RhTi2Se6 (space group C2/m) by r2SCAN+rVV10 → volume per atom 21.7 Å³ per atom
Ca₂CdSnBr₈ (space group P2/m, no. 10) by r2SCAN+rVV10 → volume per atom 31.8 Å³ per atom